## MnAu12Ag3 [P4/mmm], neutral Ag monovacancy (site 1 of 2), 32-atom host supercell
PBEsol results
electronic density of states near the Fermi level (within about 0.4 eV): 0.355 states/eV per atom
DOS spin polarization near EF: -11.78 %
net spin magnetic moment per cell: 9.093 μB
maximum local spin moment: 4.197 μB

## Nb4Cr3 [P6/mmm]
MS-B86bl results
electronic density of states near the Fermi level (within about 0.4 eV): 0.982 states/eV per atom

## CsLiSeO4(1 1 0) surface [F-43m], 8.6 Å thick film
r²SCAN+rVV10 results
theoretical smallest direct gap: 4.394 eV

## Zr5C2N3 [I4/mmm], neutral N vacancy (site 2 of 2), 50-atom cell, from the pure elements
LDA results
remark: doubtful: it includes the strain energy of another functional's geometry
ΔEf: 3.87 eV

## Pd2CuIn4(10-11) surface [R-3m], 3.6 Å thick film
r²SCAN+SOC results
WF: 4.03 eV

## Fe3CoPt4(1 1 0) surface [P4/mmm], 5.7 Å thick film
r2SCAN results
electronic density of states near the Fermi level (within about 0.2 eV): 0.667 states/eV per atom
DOS spin polarization near EF: -57.19 %
maximum local spin moment: 3.504 μB

## Zr3Zn3N [Fd-3m], Cd-for-Zr substitution, site fraction 1/12
LDA results
remark: doubtful: it includes the strain energy of another functional's geometry
substitutional energy: 2.29 eV

## In2S3 [Cm], two-dimensional crystal, N = 2 layers
HSE06+D3 results
remark: doubtful
valence band maximum below the vacuum level: 6.96 eV

## CaAlSi [I41md]
PBEsol results
B0: 64 GPa

## ordered Al0.5Ga0.5P0.5As0.5 [I-4m2]
PBEsol results
average volume per atom: 17.4 A^3/atom

## LaScAgGa [F-43m], neutral Ag monovacancy, 32-atom simulation cell, with respect to the elemental phases
r2SCAN results
ΔEf: 0.61 eV

## Zr2Al2Si2C5 [R-3m], neutral Al-on-Zr antisite defect, 33-atom host supercell
PBEsol results
electronic density of states near the Fermi level (within about 0.4 eV): 0.117 states/eV per atom

## InGa7P5As3 [Pm], neutral O interstitial, 32-atom cell, from the pure elements
PBEsol+D3(BJ) results
remark: doubtful: it includes the strain energy of another functional's geometry
ΔEf: -1.23 eV

## Sc4BiAsSe2 [P2/m], S-for-Se substitution (site 2 of 2), site fraction 1/8
HSE06 results
substitutional energy: -0.56 eV

## Hf4Ti4Ni3Pd [Pm]
r²SCAN+rVV10 results
electronic density of states near the Fermi level (within about 0.4 eV): 0.842 states/eV per atom
enthalpy of mixing ΔH_mix from the Pnma end members HfTiNi and HfTiPd: 3.605 meV atom⁻¹

## HfZr3Fe4Cu2 [P1]
r2SCAN results
formation energy from the elements: 0.13 eV per atom